Calculated properties

At the PBEsol level, Fe2LaSi (R-3m) shows a c12 of 100.9 GPa, a c13 of 48.79 GPa, a c33 of 155.9 GPa, a c44 of 22.43 GPa, a maximum site-projected spin moment of 1.335 Bohr magnetons and a Voigt-Reuss-Hill Poisson ratio ν_VRH of 0.317.
At the HSE06 level, the AlMg2Pd (0001) surface (P63/mmc) (film 17.2 angstroms in thickness) shows an electronic DOS in a window of about ±0.2 eV centered on the Fermi energy of 0.277 states/eV per atom.
At the r2SCAN level, Ge3Si3C2 (Pmm2) shows a unit-cell edge length a of 3.522 Å, a b lattice parameter of 3.562 Å and a lattice parameter c of 10.10 Å.
According to HSE06, the (110) surface of Ti2FePt (P4/mmm) (4.0 Å film) has an electronic DOS in a window of about ±0.2 eV centered on the Fermi energy of 0.527 states/eV per atom.
At the r2SCAN level, BaN3Sr2Ta (Amm2) shows a theoretical band gap of 1.14 eV.
According to HSE06, the BrMnSbSe2 (010) surface (Pnma) (film 7.9 angstroms in thickness) (remark: not the ground state) has a surface formation energy of 0.27 J/m^2.
At the r2SCAN level, the ordered Hg0.5Zn0.5O (110) surface (I-42d) (film 8.8 angstroms in thickness) shows a mean nearest-neighbor separation of 1.937 Å, a distance between the top and bottom atomic planes of the slab of 8.382 Å and a separation of the closest pair of atoms of 1.830 Å.
At the HSE06 level, Zr_{Au}^0 in AgAuZr2 (P4mm) (32-atom supercell) shows an electronic DOS in a window of about ±0.4 eV centered on the Fermi energy of 0.522 states/eV per atom.
At the HSE12s level, Cd_{Sn} (site 3 of 3) in MgPt2Sn3Sr2 (Cm) (1 in every 12 substituted) shows an electronic DOS in a window of about ±0.4 eV centered on the Fermi energy of 0.355 states/eV per atom.
According to SevenNet-0+D3(BJ) (machine-learned potential), the BiLuO3 (100) surface (Pnma) (film 6.1 angstroms in thickness) has a surface formation energy of 1.10 J/m^2.
At the PBEsol level, HfNb3CN2 (Imm2) shows a minimum optical phonon frequency ω_min at the Γ point (imaginary modes negative) of 141.6 cm⁻¹.
At the PBEsol level, Ga_{Sn} in ordered LiSn0.5Ge0.5S2 (Cm) (1 in every 4 substituted) (remark: doubtful) shows a total spin moment per cell of 0.333 Bohr magnetons and a maximum site-projected spin moment of 0.078 Bohr magnetons.
At the PBEsol level, the Co2Mn5 (110) surface (C2/c) (film 7.9 angstroms in thickness) (remark: doubtful) shows an electronic DOS in a window of about ±0.2 eV centered on the Fermi energy of 1.194 states/eV per atom, a degree of spin polarisation around E_F of 9.82 % and a maximum site-projected spin moment of 3.127 Bohr magnetons.
According to r2SCAN, the AlSr (11-20) surface (R-3m) (film 4.5 angstroms in thickness) has a mean nearest-neighbor separation of 2.903 Å, a distance between the top and bottom atomic planes of the slab of 2.205 Å and a separation of the closest pair of atoms of 2.558 Å.
According to HSE06, Li_{Nb} in Nb3Te (Pm-3n) (Li doping level: 4.17%) has an electronic DOS in a window of about ±0.4 eV centered on the Fermi energy of 0.429 states/eV per atom.
According to HISS, the As8IrPd3 (0001) surface (R-3) (film 10.4 angstroms in thickness) has a WF of 5.01 eV.